According to GGA-PBEsol, Li2MnCl4 (space group I-42m) (+2.4% biaxial strain in the (001) plane, other dimensions held) has an average nearest-neighbour interatomic distance of 2.350 angstrom, a minimum first-shell distance around Li of 2.389 angstrom and a maximum first-shell bond length around lithium of 2.389 angstrom.